At the r²SCAN level, a neutral missing Co atom in CoFeNi2 (P4/mmm) (32-atom cell, μi = μi(pure element)) (remark: doubtful: it includes the strain energy of another functional's geometry) shows an energy of formation of 1.8 eV.
According to LDA, a substitutional Cd impurity at the In site (site 1 of 7) in As2In7Sb5 (P1) (1 in every 14 substituted) has a computed HOMO-LUMO gap of 0.000 eV.
At the HSE06 level, the (100) facet of AlAu2Ti5 (I4/mmm) (thickness t = 4.0 Å) shows a computed bandgap of 0.0 eV.
At the GGA-PBEsol level, Nb substituting for Ta in TaSi3C4 (Amm2) (1 in 4) shows a substitution energy of 0.1 eV.
According to HISS, the (010) facet of Al2AsInSb2 (Imm2) (thickness t = 19.4 Å) (remark: doubtful: it includes the strain energy of another functional's geometry) has a surface formation energy of 0.7 J/m^2.
According to HSE06, the (11-20) facet of ordered Rb0.8K0.2H (R-3m) (thickness t = 8.3 Å) has a computed min. direct gap of 3.205 eV.
At the B3PW91 level, a substitutional Bi impurity at the Ti site in LiNbO3-type MgO3Ti (1 in every 8 substituted) (remark: doubtful) shows a computed maximum bandgap in the neighbourhood of the Fermi energy of 1.671 eV. When undoped MgO3Ti (geikielite, R-3) is measured, the band gap is 3.7 eV.
According to r²SCAN, the (100) facet of CaGaRh2Si (I4mm) (thickness t = 4.1 Å) has a mean distance to the closest neighbouring atom of 2.471 angstrom, a film thickness (nucleus to nucleus) of 2.493 angstrom and a minimum atomic pair distance r_min of 2.293 angstrom.
According to r2SCAN+SOC, the (100) facet of Pd3Pt (I4/mmm) (thickness t = 7.8 Å) has a mean density of states in a window of roughly ±0.2 eV centred on EF of 1.690 states/eV per atom.
According to r²SCAN, a neutral missing N atom (next to 2 Sc and 4 Zr) in N8Sc3Zr5 (R-3m) (32-atom supercell) has a mean outward NN displacement Δr around the defect of 0.053 angstrom and a largest atomic shift in the host crystal of 0.066 angstrom.
According to r²SCAN, a neutral native Ti interstitial in FeIn2Ti6 (P-62m) (27-atom supercell) has a largest atomic shift in the host crystal of 0.492 angstrom.
According to r2SCAN+D3(BJ)-ATM, In substituting for Zn (next to 1 Se and 3 Te) in HgZn3SeTe3 (Amm2) (1 in 12) has a substitution energy of 1.0 eV.
According to PET-OMat-S (machine-learned potential), Au3Ca2Pd2 (C2/m) has an E_form of -0.7 eV per atom.
At the PET-OMat-S (machine-learned potential) level, neutral antisite Ag on the Pd sublattice in AgCa2Pd3 (R-3m) (24-atom cell, μi = μi(pure element)) shows an energy of formation of 0.6 eV.
At the HSE06 level, NaAg3ZrSe4 (P-43m) shows a computed maximum bandgap in the neighbourhood of the Fermi energy of 2.165 eV and a computed HOMO-LUMO gap of 2.165 eV.
At the GGA-PBEsol level, Co4NiCu2 (C2/m) shows a mean bond length at the Co site for 12-fold coordination of 2.461 angstrom and a mean bond length at the Ni site for 12-fold coordination of 2.474 angstrom.
At the MS-PBEl level, CoInRhSc (F-43m) shows a mean density of states in a window of roughly ±0.4 eV centred on EF of 0.392 states/eV per atom.
According to AM05, theta-Al2Cu has a mean density of states in a window of roughly ±0.4 eV centred on EF of 0.339 states/eV per atom.
At the GGA-PBEsol level, Mn substituting for Si in Pt2Si (I4/mmm) (1 in 8) (remark: doubtful: the cell's symmetry or starting geometry may have kept it from a lower structure) shows a substitution energy of 2.0 eV.
At the GGA-PBEsol level, the (010) facet of CdO4U (Cmmm) (thickness t = 3.5 Å) shows an ionization potential of 6.7 eV.
According to MACE-MPA-0 (machine-learned potential), GeMnPt (P-6m2) has a bulk modulus K of 134 GPa.
At the r²SCAN level, Cd25Fe2S27 (R3m) (far configuration) shows a shortest Fe–Fe distance of 6.652 angstrom.
According to HSE06+D3, a nanosheet of Hf2S4Se2Ti (C2/m) (1 ML) has a CBM depth below vacuum of 5.2 eV.
According to MS2, the (110) facet of KNaRbSb (F-43m) (thickness t = 5.8 Å) has an ionization potential of 1.9 eV.